crystal & case & theory & remark & result \\
\hline
RuAl(110) (clean surface) & Mo atom (bonded to 6 F, and to Ru of the surface) of intact adsorbed MoF6, coverage 1.00 per nm² & PBEsol ΔSCF on r²SCAN+rVV10 geometries & its lab check passed, but had no case like this; partly dissociated, with a bond stretched by over 18%; its calibration, in a metal, may not carry over; at best metastable, as a reacted form is lower; less sure for a transition metal in a compound & Mo 3d5/2 binding energy (referenced to the Fermi level, calibrated to one measured line) 230.07 eV \\
the gas-phase reaction HCl + Si(OCH3)(OSiH3)3 → Si(OH)(OSiH3)3 + CH3Cl & second reactant: a molecular model of a methoxy group; surface modeled: silica & transition-state theory with Eckart tunneling on PBE0-D3(BJ)//ωB97X-D3(BJ) & not checked against measurements & log₁₀ of the rate coefficient in cm³ molecule⁻¹ s⁻¹ at 100 °C in the high-pressure limit -45.2; log₁₀ of the rate coefficient in cm³ molecule⁻¹ s⁻¹ at 200 °C in the high-pressure limit -38.6; log₁₀ of the rate coefficient in cm³ molecule⁻¹ s⁻¹ at 300 °C in the high-pressure limit -34.2; log₁₀ of the rate coefficient in cm³ molecule⁻¹ s⁻¹ at 400 °C in the high-pressure limit -31.1 \\
ligand dissociation step Ir(hfac)(CO)(a) → Ir(CO)(a) + hfac(a) at the (111) face of Ir & hfac: hexafluoroacetylacetonate & rev-vdW-DF2 & this method puts whole depositions too far uphill & reaction energy relative to isolated adsorbed species, without coadsorbate interactions 0.27 eV \\
V_O near the interface of SiO₂ and Si₃N₄, with SiO₂ on top & 1.5 Å into the amorphous SiO2 from interface 1, at a site bonded to 2 Si & HSE06 hybrid DFT & one site in one model; a metastable level; the carrier is trapped on other atoms nearby; not converged with the cell's size; this method missed its lab check; includes rebonding & vertical CTL (+2 → +1) referenced to the VBM of a-Si₃N₄ 4.19 eV; reorganisation energy released in charge state +1 after vertical charge transition from +2 3.12 eV; configuration-coordinate difference ΔQ between the +2 and +1 charge states 7.1 amu^½ Å \\
the gas-phase dissociative electron attachment e⁻ + SiCl2(NH2)2 → SiCl(NH2)2 + Cl⁻ & - & CCSD(T)//ωB97X-D3(BJ) & not checked against measurements & E_th (thermochemical, 0 K) 1.43 eV \\
the aqueous oxidation of the Si-Si bond of SiHF-Si on an edge of a ten-atom cage cut from silicon and capped with H, as on a (100) face (a cluster model of silicon) by H2O2 & 3 further explicit waters, etchant at 1 mol/L, multistep oxidation & ωB97M-V/SMD//B3LYP-D4 & this method missed its lab check & in vacuo electronic energy contribution to the free energy of activation at 25 °C 23.5 kJ mol⁻¹; contribution of implicit solvation to the free energy of activation at 25 °C 7.0 kJ mol⁻¹; contribution of the zero-point energy change to the free energy of activation at 25 °C -1.2 kJ mol⁻¹; ΔH_therm contribution to ΔG‡(25 °C) -2.7 kJ mol⁻¹; -TΔS term in the Gibbs free energy barrier at 25 °C 61.3 kJ mol⁻¹ \\
SiBr₃CH₃ adsorbed on tetragonal MoSi₂(110) with mixed Mo/Si termination & - & rev-vdW-DF2 & this method missed its lab check & chemisorption or physisorption energy (negative if bound) -2.29 eV; formation energy relative to CH₄(g), SiH₄(g), HBr(g) and H₂(g) -4.54 eV \\
freestanding (111)-oriented monoclinic Hf₀.₅Zr₀.₅O₂ (P21/c) thin film with a thickness of 5 cation layers & Hf and Zr in alternate planes, with 1 NH3 taken up on each face per 49 Å² cell & LDA on r²SCAN+rVV10 geometries & not checked against measurements & surface energy (mean of both faces, relative to the crystal and free NH3 at 0 K) 0.98 J/m^2; E − E_ref (ref.: bulk monoclinic P21/c with isolated NH₃ at 0 K) 299.7 meV per cation; adsorption energy per NH₃ relative to the bare film (negative if favorable) -1.829 eV \\